Computed values

r²SCAN gives grain boundary diffusion of Zn along the Σ5 (210)[001] symmetric tilt grain boundary in fcc Cu (remark: this method missed its lab check) an E$_{m}$(Zn_Cu–V_Cu) along [1$\bar{2}$0] of 0.53 eV and a Zn interstitial/interstitialcy migration energy, [001] direction of 0.65 eV.